| compound | case | functional | remark | result |
|---|---|---|---|---|
| silicon (Si) | defect pair of substitutional Al and interstitial Fe, charge +1, spin 2, about Cs symmetry, nucleus: Si with 4 Si at 2.34 to 2.41 Å and 1 Fe at 2.47 Å, 2.47 Å from the atom with the most spin, mean of 2 alike | PBEsol on HSE06 geometries | the isotropic part lacks core polarization | isotropic hyperfine constant a(²⁹Si) 1.96 MHz; anisotropic part b of the silicon-29 hyperfine interaction (where A∥ = a + 2b) 1.09 MHz |
| amorphous multicomponent oxide with In, Ga and Zn cations in a mole ratio of 1:1:4 | O atom (bonded to 1 In, 1 Ga and 1 Zn; 2.92 Å from the defect) at interstitial H (charge +1; as a hydroxyl; nearest metals Ga at 2.5 Å, Zn at 2.5 Å, Zn at 2.5 Å, Zn at 2.6 Å and Zn at 2.9 Å) | r²SCAN | not checked against measurements; a learned potential made the glass; without the cell's charged background, about 0.2 eV higher per unit of positive charge; with the core hole its sign may differ | initial-state chemical shift of the O 1s binding energy from its mean in the defect-free film -0.32 eV; initial-state O 1s core-level shift (CLS) from the same atom's binding energy in the pristine structure 0.06 eV |
| isolated neutral S–Pt diatomic system | state: lowest found, energy reference: free atoms | scalar-relativistic Hartree-Fock | not checked against measurements; lacks spin-orbit coupling, which matters here | pair interaction energy at an interatomic distance of 1 Å 130.7 eV; pair interaction energy at an interatomic distance of 1.1 Å 80.40 eV; pair interaction energy at an interatomic distance of 1.2 Å 49.44 eV; pair interaction energy at an interatomic distance of 1.3 Å 30.09 eV; pair interaction energy at an interatomic distance of 1.4 Å 17.77 eV; pair interaction energy at an interatomic distance of 1.5 Å 9.887 eV |
| t-HfO2:Mg (P42/nmc) with 6.25% Mg on the cation sublattice and 3.12% charge-compensating V_O on the O sublattice | +2% biaxial strain relative to the polar phase's (111) plane, lowest-energy orientation for this phase, one Hf30Mg2O62 SQS cell | r²SCAN | not checked against measurements; the tetragonal cell is distorted, and is tetragonal only on average | orientationally averaged ε∞ 4.57 |